First-principles data

crystal & symmetry & system & theory & remark & result \\
\hline
AlGaN$_2$ & I$\bar{4}$2d & - & DFT (r2SCAN) & - & static dielectric constant 8.9 \\
TbAg(C2O4)(SO4)·H2O & C2/m & - & r2SCAN+rVV10 & 4f levels left out & energy above hull 54 meV/atom; density 4.14 g/cm³ \\
FeMgSiO$_4$ & Pnma & at 600 K & r2SCAN+U & - & median speed (heat carriers along the best direction) 3.0 km/s; median lifetime (heat carriers along the best direction) 2.0 ps \\
NaGaO$_2$ (sodium gallate) & R$\bar{3}$m & - & DFT (r2SCAN) & - & rms displacement at 298 K (Na, c) 0.082 Å; rms displacement at 298 K (Na, perpendicular to c) 0.089 Å; rms displacement at 298 K (Ga, c) 0.067 Å; rms displacement at 298 K (Ga, perpendicular to c) 0.057 Å; rms displacement at 298 K (O, c) 0.069 Å; rms displacement at 298 K (O, perpendicular to c) 0.067 Å \\